Crystal & Functional & Remark & Result \\
\hline
amorphous In20Ge12As9Te59 & r²SCAN with HSE06's shift & a learned potential made the glass & real part of the refractive index at 1550 nm 3.972 \\
amorphous B46Si28H20N6 at 1.614 g/cm³ & r²SCAN with HSE06's shift & a learned potential made the glass; this method failed a lab check: refractive index & real part of the refractive index at 633 nm 2.671 \\
Te$_{0.79}$Se$_{0.11}$Sb$_{0.1}$ glass & r²SCAN+rVV10 & a learned potential made the glass & density ρ 5.712 g/cm³; Young modulus 19.6 GPa; mean coordination number ⟨r⟩ 2.36; average bond length d$_{avg}$ 2.825 Å; per-atom formation energy 0.0735 eV atom⁻¹ \\
non-crystalline Co$_{0.36}$Fe$_{0.34}$B$_{0.2}$Ti$_{0.1}$ & r²SCAN & a learned potential made the glass & density ρ 7.388 g/cm³; mean coordination number ⟨r⟩ 12.1; average bond length d$_{avg}$ 2.469 Å; per-atom formation energy -0.0608 eV atom⁻¹ \\
B$_{0.44}$Ca$_{0.3}$Al$_{0.26}$O$_{1.35}$ glass & r²SCAN+rVV10 & a learned potential made the glass & density ρ 2.683 g/cm³; Young modulus 78.1 GPa; avg. CN of cations 4.46; average bond length d$_{avg}$ 1.930 Å; per-atom formation energy -3.01 eV atom⁻¹ \\
silicon yttrium oxynitride glass (Si$_{0.94}$Y$_{0.06}$O$_{0.08}$N$_{1.26}$) & r²SCAN with HSE06's shift & a learned potential made the glass & calculated Tauc bandgap E$_g$ 4.40 eV; real part of the refractive index at 633 nm 2.037 \\
silicon zirconium oxynitride glass (Si$_{0.86}$Zr$_{0.14}$O$_{0.687}$N$_{0.875}$) & r²SCAN+rVV10 & a learned potential made the glass & density ρ 3.175 g/cm³; Young modulus 158 GPa; avg. CN of cations 4.19; average bond length d$_{avg}$ 1.779 Å; per-atom formation energy -1.90 eV atom⁻¹ \\
Te$_{0.58}$Ge$_{0.24}$As$_{0.1}$Sb$_{0.08}$ glass & r²SCAN with HSE06's shift & a learned potential made the glass; this method failed a lab check: Tauc gap, between like materials & calculated Tauc bandgap E$_g$ 0.520 eV \\
Ge$_{0.37}$Se$_{0.31}$Te$_{0.19}$Si$_{0.13}$ glass & HSE & a learned potential made the glass & calculated E$_g$ (without band tails) 1.69 eV \\
ZnInSnO$_x$ glass (Zn:In:Sn = 60:20:20) & r²SCAN+rVV10 & a learned potential made the glass & density ρ 6.224 g/cm³; Young modulus 105 GPa; avg. CN of cations 4.86; average bond length d$_{avg}$ 2.052 Å; per-atom formation energy -1.66 eV atom⁻¹ \\
Se$_{0.377}$Ge$_{0.25}$Sb$_{0.24}$Te$_{0.133}$ glass & a learned potential & - & density ρ 5.127 g/cm³; number density (ρ$_N$) 32.81 atoms/nm³; average coordination 2.933 \\
Zr$_{0.47}$Ti$_{0.31}$Hf$_{0.11}$Y$_{0.11}$O$_{1.94}$ glass & r²SCAN with HSE06's shift & a learned potential made the glass & calculated Tauc bandgap E$_g$ 4.39 eV; real part of the refractive index at 633 nm 2.195 \\
amorphous Ta59La33Ge8 oxide & r²SCAN with HSE06's shift & a learned potential made the glass & calculated Tauc bandgap E$_g$ 4.99 eV; real part of the refractive index at 633 nm 2.029 \\
hafnium aluminum oxynitride glass (Hf$_{0.59}$Al$_{0.41}$O$_{1.563}$N$_{0.155}$) & r²SCAN+rVV10 & a learned potential made the glass & density ρ 7.411 g/cm³; Young modulus 146 GPa; avg. CN of cations 5.64; average bond length d$_{avg}$ 2.020 Å; per-atom formation energy -3.34 eV atom⁻¹ \\
Ge$_{0.5}$Se$_{0.32}$As$_{0.18}$ glass & r²SCAN with HSE06's shift & a learned potential made the glass & real part of the refractive index at 1550 nm 4.150 \\
Zn$_{0.51}$Si$_{0.27}$Sn$_{0.13}$In$_{0.09}$O$_{1.45}$ glass & r²SCAN with HSE06's shift & a learned potential made the glass & real part of the refractive index at 633 nm 1.846 \\
Ta$_{0.38}$Hf$_{0.32}$Zr$_{0.3}$O$_{2.19}$ glass & r²SCAN with HSE06's shift & a learned potential made the glass & calculated Tauc bandgap E$_g$ 4.80 eV; real part of the refractive index at 633 nm 2.151 \\
Zn$_{0.43}$Sn$_{0.38}$Ga$_{0.19}$O$_{1.48}$ glass & r²SCAN+rVV10 & a learned potential made the glass & density ρ 6.045 g/cm³; Young modulus 118 GPa; avg. CN of cations 5.06; average bond length d$_{avg}$ 2.015 Å; per-atom formation energy -1.74 eV atom⁻¹ \\
amorphous SiC:H (42 at.% Si, 41 at.% C and 17 at.% H, ρ = 1.916 g/cm³) & r²SCAN+rVV10 & a learned potential made the glass & Young modulus 120 GPa; average bond length d$_{avg}$ 1.914 Å; per-atom formation energy 0.198 eV atom⁻¹; pressure (−Tr(σ)/3) -4.6 GPa \\
silicon tantalum oxynitride glass (Si$_{0.78}$Ta$_{0.22}$O$_{1.457}$N$_{0.435}$) & r²SCAN & a learned potential made the glass & ΔE$_{form}$ -2.403 eV atom⁻¹ \\
Te$_{0.68}$As$_{0.24}$Ge$_{0.08}$ glass & r²SCAN with HSE06's shift & a learned potential made the glass & real part of the refractive index at 1550 nm 4.445 \\
SiCNH glass (atomic ratio Si:C:N:H = 58:14:13:15, 2.523 g/cm3) & r²SCAN+rVV10 & a learned potential made the glass & Young modulus 157 GPa; average bond length d$_{avg}$ 2.045 Å; per-atom formation energy -0.0834 eV atom⁻¹; pressure (−Tr(σ)/3) 1.9 GPa \\
amorphous Hf54Ta25La14Si7 oxide & r²SCAN with HSE06's shift & a learned potential made the glass & calculated Tauc bandgap E$_g$ 5.11 eV; real part of the refractive index at 633 nm 2.064 \\
amorphous Si60Ca40 oxynitride with 48% N & r²SCAN & a learned potential made the glass & total dielectric constant (electronic + ionic) 10.6 \\